Calculated properties

1. Ga3AlNAs3 (space group Pm), neutral aluminum antisite on the gallium site (site 3 of 3), 32-atom simulation cell: HSE06 hybrid DFT computed energy gap between occupied and unoccupied states 0.086 eV
2. Hg7Se2Te5 (space group Cm), bismuth incorporated on the tellurium sublattice (site 2 of 5), x_Bi = 20%: HSE06 hybrid DFT computed energy gap between occupied and unoccupied states 0.000 eV
3. Sc6InAlN8 (space group P-42m), neutral scandium vacancy defect (site 2 of 3), 32-atom simulation cell: LAK computed energy gap between occupied and unoccupied states 0.000 eV
4. Mo2SSe3 (space group Pmm2), iron incorporated on the molybdenum sublattice (site 3 of 4), site fraction 1/8: HLE17 computed energy gap between occupied and unoccupied states 0.000 eV
5. palladium ditelluride (space group Pa-3): DFT-LDA computed energy gap between occupied and unoccupied states 0.000 eV
6. BeCu2SnTe4 (space group I-4), Ni substituting for Cu (site 1 of 2), 1 in 8: GGA-PBEsol computed energy gap between occupied and unoccupied states 0.000 eV
7. chalcopyrite AgAlS2 (space group I-42d), Bi substituting for Ag, 1 in 8: DD-r2SCANH computed energy gap between occupied and unoccupied states 1.815 eV
8. Cd5Hg2Se7 (space group P1), neutral mercury antisite on the selenium site (site 5 of 7), 28-atom simulation cell: SCAN0 computed energy gap between occupied and unoccupied states 0.954 eV
9. In6AlSb7 (space group P1): GGA-PBEsol computed energy gap between occupied and unoccupied states 0.000 eV
10. W3MoS5Te3 (space group Pm), Cl substituting for S (site 4 of 5), 1 in 10: HSE06+D3(BJ) computed energy gap between occupied and unoccupied states 0.000 eV
11. Sn2Ge11Si3 (space group Pm), aluminum incorporated on the germanium sublattice (site 1 of 11), x_Al = 4.55%: HSE06 hybrid DFT computed energy gap between occupied and unoccupied states 0.000 eV
12. MoSCl3 (space group P-1), As substituting for S, 1 in 8: DD-r2SCANH computed energy gap between occupied and unoccupied states 2.035 eV, total spin magnetic moment of the cell 7 Bohr magnetons, largest on-site spin moment 1.223 Bohr magnetons
13. BaV3O8 (space group P21/m), palladium incorporated on the vanadium sublattice (site 3 of 3), site fraction 1/12: HSE12 computed energy gap between occupied and unoccupied states 1.951 eV, total spin magnetic moment of the cell 3 Bohr magnetons, largest on-site spin moment 0.780 Bohr magnetons
14. CdHg2ZnTe4 (space group P-4m2), neutral cadmium vacancy defect, 32-atom simulation cell: DFT-LDA computed energy gap between occupied and unoccupied states 0.000 eV
15. In3Ga2AlSb6 (space group Pmm2), tin incorporated on the antimony sublattice (site 5 of 6), site fraction 1/12: BLYP computed energy gap between occupied and unoccupied states 0.000 eV
16. Mg3Y2Si3N8 (space group Pm), neutral nitrogen vacancy defect (site 1 of 6), 32-atom simulation cell: HSE06 hybrid DFT computed energy gap between occupied and unoccupied states 0.838 eV, total spin magnetic moment of the cell 1 Bohr magnetons, largest on-site spin moment 0.053 Bohr magnetons